Calculated properties

1. lithium- and boron-codoped wurtzite ZnO, with 16.7% and 16.7% of cation sites occupied, respectively, zero stress, single Zn32Li8B8O48 SQS, homogeneous polarization switching via the nonpolar h-BN-like phase: r2SCAN+rVV10 (remark: this method missed its lab check; real films switch at far lower fields) intrinsic coercive field from the maximum slope of the switching path, forward 22.2 MV/cm, intrinsic coercive field from the maximum slope of the switching path, backward 25.7 MV/cm